Simulation summary

Formula, Symmetry, Functional, Remark, Largest atomic moment [μB], Magnetisation [T], Size of the spin polarisation at Fermi level [%], Lead of parallel spins over the best other order [meV per magnetic atom]
GaNb5O12, Cmmm, DFT (r2SCAN), the magnetic order is undecided, 0.35, 0.00, 0.00, -1